Simulation summary

O3-NaO₂Sc, temperature: 300, bands: hse06, carriers: electrons, doping: 19; perturbation theory (r²SCAN); electronic dielectric constant supplied to AMSET 3.6
chalcopyrite CuGaTe₂; r²SCAN's harmonic phonons, and in part a learned potential's expansion of a structure that it relaxed and DFT didn't; zero-point correction to E_g calculated with r2SCAN phonons -38 meV; ΔE_g(300 K) vs. the clamped-nuclei gap (r²SCAN phonons) -98 meV; slope of E_g(T) near 300 K with phonons from r2SCAN -0.279 meV/K
BeS₅Zn₄ in I4̄m2; DFT (r2SCAN); heat of formation -1.0 eV atom⁻¹
Li3HoP2 in P-3m1; TASK (remark: 4f levels left out); excess of the minimum direct energy gap over E_g (DFT, TASK functional) 1.06 eV
ThCu2Sn2 in P4/nmm; DFT (r2SCAN); photon-energy span of the hyperbolic band 0.00 eV; C*_ab 2; lightness in CIE L*a*b* colour space 79; a* (redness/greenness) -1; color coordinate b* 2; minimum plasma energy over polarizations 1.71 eV
As₃SbSi₂Zn₂ in C2; r²SCAN+rVV10; mass density 4.89 g/cm³; energy relative to competing phases 30 meV per atom; crystal binding energy relative to isolated atoms 3.30 eV atom⁻¹
O₆RuSr₂Ta in P4/mmm; DFT (r2SCAN); mass density 7.22 g/cm³; energy relative to competing phases 49 meV per atom; crystal binding energy relative to isolated atoms 6.21 eV atom⁻¹; DOS at the Fermi level 0.18 per eV per atom
BNiTa in Cmcm; DFT (r2SCAN); B_0 273 GPa